Simulation summary

PdPt3S4 (P42/m), neutral Pt vacancy (site 1 of 2), 32-atom cell | optB88-vdW | calculated gap between filled and empty levels 0.000 eV
CaYSe2F (P4/nmm) | r2SCAN | calculated gap between filled and empty levels 0.141 eV
Pb4S2SeTe (C2), neutral Pb interstitial, periodic cell with 32 atoms | AM05 | calculated gap between filled and empty levels 0.060 eV
SnGe9Si6 (R3m) | WC | calculated gap between filled and empty levels 0.112 eV
In4P2AsSb (P3m1), Ga atom occupying an In lattice site (next to 3 P and 1 Sb), 1 out of 16 | HSE06 (remark: doubtful: the run may have ended in a false, metastable or unconverged electronic or spin state) | calculated gap between filled and empty levels 0.099 eV
Li2CoGeS4 (Pc), Al atom occupying a Co lattice site, 1 out of 4 | HSE06 | calculated gap between filled and empty levels 1.187 eV | net spin moment of the cell 8 μB | largest spin moment on one atom 2.578 μB
In6NP2As3 (P1), Sn substituting for As (site 1 of 3), 1 in 12 | r2SCAN | calculated gap between filled and empty levels 0.000 eV
Nb4AsP3 (Pc), neutral P-on-As antisite, periodic cell with 32 atoms | HSE06 (remark: doubtful) | calculated gap between filled and empty levels 0.321 eV
ZnV2O4 (R3m), neutral O vacancy (site 4 of 4), periodic cell with 28 atoms | GAM | calculated gap between filled and empty levels 0.000 eV
SC16 gallium arsenide, Si atom occupying a Ga lattice site, 1 out of 32 | GAM | calculated gap between filled and empty levels 0.000 eV
AgP2BiS6 (P-1), Ti atom occupying a Bi lattice site, 1 out of 4 | PBEsol | calculated gap between filled and empty levels 0.388 eV
In5GaP2As4 (P3m1) | PBEsol+D3(BJ) | calculated gap between filled and empty levels 0.000 eV
3R-silver aluminate, Ru atom occupying an Ag lattice site, 1 out of 7 | HSE06 | calculated gap between filled and empty levels 1.021 eV | net spin moment of the cell 3 μB
PdPbF6 (R-3), O substituting for F, 1 in 24 | HSE06 | calculated gap between filled and empty levels 2.934 eV | net spin moment of the cell 1 μB | largest spin moment on one atom 0.850 μB
In6P2As3Sb (P-4m2), neutral In-on-As antisite (site 2 of 2), periodic cell with 24 atoms | HSE06 (remark: doubtful: a hybrid seldom loses a moment, so this one has probably kept a false state from its start) | calculated gap between filled and empty levels 0.000 eV | net spin moment of the cell 0.000 μB | largest spin moment on one atom 0.000 μB
gallium(II) sulfide (GaS) (R-3m), Pb atom occupying a S lattice site, 1 out of 14 | vdW-DF-cx | calculated gap between filled and empty levels 0.000 eV